First-principles data

dinickel silicide [Pnma, no. 62], structure type Co2Si, b < a < c, shear plane (010), shear direction [001], all other σ_ij = 0 by DFT (r2SCAN) (remark: this method missed its lab check) => theoretical shear strength at the first true-stress peak 6.39 GPa, normalized ideal shear strength τ_max/G 0.096